Compound & Symmetry & System & Theory & Remark & Result \\
\hline
Si2N2O & Cmc21 & C on N's site, net spin 1 μB at charge 0 and 0 μB at charge -1 & DD-r2SCAN & such barriers missed their lab check, and real ones can be far lower & classical hole-capture energy barrier from the crossing of the configuration-coordinate curves, initial charge -1 1.92 eV; Marcus-theory energy barrier to hole capture, initial charge -1 1.72 eV \\
GaN in the flat-layer P6_3/mmc-type hexagonal structure (planarity imposed), with Mg on 16.7% and Hf on 16.7% of cation sites & - & lattice-matched in plane to wurtzite (0001), biaxially strained by +2%, one SQS supercell (Ga$_{32}$Mg$_{8}$Hf$_{8}$N$_{48}$) & HSE06 on r2SCAN+rVV10 geometries & not checked against measurements & energy relative to the wurtzite film 257.1 meV per formula unit \\
beta-Si$_{3}$N$_{4}$ & P6$_{3}$/m & niobium dopant on a silicon site, charge -1, spin 1, about Cs symmetry, nucleus: N with 2 Si at 1.69 Å and 1 Nb at 2.13 Å, 2.13 Å from the atom with the most spin & r2SCAN on HSE06 geometries & in a test radical the isotropic part was over 25% off the all-electron value & ¹⁴N isotropic hyperfine coupling constant -1.71 MHz; ¹⁴N anisotropic hyperfine constant b (A∥ = a + 2b) -0.29 MHz \\
breaking of the Si-N bond by F⁻(aq) in silicon nitride modeled as the cluster Si(NH$_{2}$)$_{2}$(OH)-NHSiH$_{3}$ & - & 4 extra explicit H2O, [etchant] = 1 M, associative pathway & r2SCAN-D4/SMD//B3LYP-D4 & this method missed its lab check & relative Gibbs energy of the pre-reactive complex (25 °C, separated reactants as zero) 3.2 kJ/mol; G(TS1) − G(separated reactants) for Si–F formation at 25 °C 40.5 kJ/mol; free energy of intermediate 1 (adduct) at 25 °C with respect to the separated reactants 19.5 kJ/mol; relative Gibbs energy of TS2 (hydrogen transfer, 25 °C, separated reactants as zero) 47.6 kJ/mol; Gibbs free energy of the second intermediate (adduct) relative to the separated reactants at 25 °C 46.3 kJ/mol; Gibbs energy ΔG of the post-reactive complex relative to the reactants at infinite separation (25 °C) -5.8 kJ/mol \\
amorphous mixed oxide of indium, gallium and zinc in the atomic proportions 3:1:1 & - & hydroxyl's O at interstitial H (charge +1) & r2SCAN with half a core hole & such values missed their lab check; a learned potential made the glass; some sites aren't minima in HSE06; some sites include a lasting rearrangement of the glass & mean shift of the O K-edge absorption onset relative to the same atom in the defect-free structure (32 sites) 2.07 eV; minimum signed shift among 32 sites of the O K-edge NEXAFS onset from that of the same atom in the defect-free cell 1.08 eV; change in onset energy of an atom's O K-edge absorption on introducing the defect, highest of 32 sites 2.67 eV; site-to-site variation in the shift of the oxygen K-edge onset (1σ, 32 sites) 0.34 eV; average defect-induced shift in the oxygen K-edge absorption onset over the 5 sites with 2 In and 1 Zn bonded neighbours, each referenced to the same atom without the defect 2.17 eV; O K-edge XAS onset shift versus the same atom in the defect-free cell, averaged over 13 sites with 3 In neighbours 2.10 eV \\
amorphous In-Ga-O with In:Ga = 1:2 & - & O atom (neighbours Ga at 1.85 Å (which has 4 O), Ga at 1.89 Å (4 O), Ga at 2.05 Å (5 O); 2.8 Å from the defect) at an O vacancy (charge +2; the missing O was bonded to 1 In and 2 Ga; nearest metals In at 2.1 Å, Ga at 2.2 Å, Ga at 2.4 Å, Ga at 3.0 Å and Ga at 3.7 Å) & HSE06 on r2SCAN geometries & such values missed their lab check; a learned potential made the glass; includes a lasting rearrangement of the glass & ¹⁷O quadrupolar coupling constant C_Q -6.60 MHz; EFG asymmetry parameter η 0.81 \\
amorphous mixed oxide of indium, gallium and zinc in the atomic proportions 3:2:1 & - & In atom (bonded to 6 O; 3.26 Å from the defect) at an O vacancy with two H 2.1 and 4.1 Å away (charge +2; as one H on metal and a hydroxyl; the missing O was bonded to 1 In and 2 Ga; the metals nearest to the vacant site are Ga at 2.4 Å, In at 2.5 Å, Ga at 2.6 Å, In at 3.2 Å and In at 3.3 Å) & LAK on r2SCAN geometries & such values missed their lab check, which had only other elements; a learned potential made the glass & ¹¹⁵In quadrupolar coupling constant C_Q 150 MHz \\
α-cristobalite SiO$_{2}$(101) slab with 4.9 single Si–OH groups per square nanometer of surface & - & reaction O-H* + InMe2(dmp) → O-InMe(dmp)* + CH4 (first ligand exchange; dmp = 3-dimethylaminopropyl), calculated in a cell of 1.63 square nanometers & HSE06-D3(BJ)//r2SCAN+rVV10 with a ωB97M-V cluster correction & not checked against measurements & energy change on reactant adsorption (adsorbed minus separated) -0.88 eV; net energy change from isolated reactants to isolated products -1.74 eV; net energy change for adsorption plus surface reaction, starting from separated reactants and excluding product desorption -1.44 eV \\
Al7BN8 & Cm & Nb on Al's site, an ordered alloy, on the 4b site with 4 N neighbours at a mean 1.90 Å, in the growth that favours it most, with chemical potentials relative to the elements of -0.81 eV for Nb and -1.41 eV for Al & r2SCAN with HSE06 band edges & the host itself is unstable; the chemical potentials are unsure; not checked against measurements & formation energy (E$_{F}$ = E$_{g}$/2) 1.64 eV \\
reaction Ru(acac)2(CO)$_{2}$* → Ru(CH$_{3}$C(O)CHC(CH$_{2}$)O)(acac)(CO)$_{2}$* + H* on Ru(0001) precovered with 15.7 Zn per nm² & - & 1.59 nm² cell, acac: acetylacetonate & RPBE//rev-vdW-DF2 & it binds differently on the clean surface & TS energy shift, covered minus clean surface, gas-referenced 2.59 eV \\
wet-etch reaction in which aqueous OH⁻ breaks the Ge-Ge bond of germanium modeled as a GeH$_{2}$(GeH$_{3}$)-GeH$_{3}$ cluster & - & adduct-free direct pathway, 1 M etchant, 6 added explicit waters & PBE0-D3(BJ)/SMD//B3LYP-D4 & this method missed its lab check; no saddle was found, so a constrained structure stands in for it & Gibbs energy at 25 °C of transition state 1 (Ge–O formation with Ge–Ge scission) with respect to the infinitely separated reactants 98.7 kJ/mol \\
a-InGaZnO$_{4}$ (cooling rate 3 K/ps) & - & In atom (with a share of the trapped electrons; neighbours O at 2.26, 2.32, 2.33 and 2.51 Å; nearest metal Zn at 2.93 Å; 1.63 Å from the defect) at an O vacancy (charge 0; the missing O was bonded to 1 In, 1 Ga and 1 Zn; nearest metals Zn at 1.5 Å, In at 1.6 Å, Ga at 2.6 Å, Ga at 3.3 Å and In at 3.7 Å) & r²SCAN & a learned potential made the glass & Δn$_{s}$ in the atomic sphere relative to the same atom without the defect 0.18 \\
step Ir(cyclo-CCH$_{2}$CH$_{2}$CHCHCH$_{2}$CH$_{2}$CH)* → Ir* + cyclo-CCH$_{2}$CH$_{2}$CHCHCH$_{2}$CH$_{2}$CH* on Ir(211) + 3.7 O/nm² & - & 1.09 nm² of surface per periodic cell & RPBE//rev-vdW-DF2 & this method puts whole depositions too far uphill & ΔE$_{rxn}$ (species adsorbed separately) 1.36 eV \\
the gas-phase protolysis W(NH2)Cl4 + NH3 → W(NH2)2Cl3 + HCl & - & - & ωB97M-V//ωB97X-D3(BJ) & - & κ$_{Eck}$ at 100 °C for the highest-lying TS 1; κ$_{Eck}$ at 200 °C for the highest-lying TS 1; κ$_{Eck}$ at 300 °C for the highest-lying TS 1; κ$_{Eck}$ at 400 °C for the highest-lying TS 1 \\
monolayer NbOF$_{2}$ in the NbOI$_{2}$ structure & - & optimized after seeding polar displacements & r2SCAN+rVV10 & not checked against measurements; another form is lower than the polar one & valence band maximum relative to the vacuum above (at X) -6.349 eV; E$_{CBM}$(Y) − E$_{vac}$ (top side) -5.810 eV \\
4H-SiC(0001), with one H on each top Si atom & - & reaction Si-H* + AlMe3 → Si-AlMe2* + CH4 (ligand exchange on a hydrogen-ended surface), 0.98 nm² cell & transition-state theory on r2SCAN+rVV10 & not checked against measurements; on the hexagonally stacked one of this polytype's two terraces & log10(k/s⁻¹) from the adsorbed state at 300 °C -2.1; log10(k/s⁻¹) from the adsorbed state at 400 °C -0.1 \\